## intermetallic SrNiCuIn in No. 160
r²SCAN results
mean Bader charge (Sr): 1.36 e
mean Bader charge (Ni): -0.65 e
mean Bader charge (Cu): -0.50 e
mean Bader charge (In): -0.20 e

## CrTaSe₅ (chromium tantalum selenide) in No. 11
r²SCAN+rVV10 results
magnetic moment: 0.41 μB per atom

## CeNi5B2 in Immm
r²SCAN results
mean Bader charge (Ce): 1.47 e
mean Bader charge (Ni): -0.13 e
mean Bader charge (B): -0.42 e

## SrCa2CuF8 in P-1
r²SCAN+U results
magnetisation: 0.070 T

## intermetallic LaSc₂Ir₉ in No. 166
r²SCAN results
interband ε2 (0.5 eV): 112
interband ε2 (0.75 eV): 68
interband ε2 (1 eV): 63
interband ε2 (1.25 eV): 57
interband ε2 (1.5 eV): 46
interband ε2 (2 eV): 33

## K₆MgO₄ (potassium magnesium oxide) in No. 186
r²SCAN shifted to the HSE06 gap results
onset of direct absorption at 1 per μm: 3.45 eV
calculated onset above band gap: 0.30 eV
onset of direct absorption at 10 per μm: 3.88 eV
direct absorption at 589 nm: 0.00 per μm
efficiency of an ideal solar cell 0.5 μm thick by direct absorption: 1.4 %

## Sr5Se4S in I4/mmm
r²SCAN+rVV10 results
electron density of states mass: 0.92 m_e
effective density of conduction states at 300 K: 2.2e+19 per cm³
distance to the next conduction band: 0.06 eV
hole mass: 0.85 m_e
hole density of states mass: 1.6 m_e
effective density of valence states at 300 K: 4.9e+19 per cm³

## intermetallic Ti₅Bi in No. 189
r²SCAN results
unscreened plasma energy of free electrons: 2.51 eV
least unscreened plasma energy over polarisations: 2.15 eV
lowest plasmon: 17.47 eV
sunlight absorbed by an opaque piece: 42 %
daylight through a 10 nm film: 19 %
width of hyperbolic range: 0.00 eV